{"formula": "VCl4 adsorbate on the (101) surface of α-cristobalite SiO2 with a single silanol coverage of 4.9 per nm²", "case": "molecularly adsorbed at 0.61 per nm²", "xc": "RPBE-D3//r2SCAN+rVV10", "remark": "the same calculation in r2SCAN+rVV10 missed its lab check", "adsorption energy, defined as E(adsorbate/surface) − E(surface) − E(free adsorbate) [eV]": -0.44}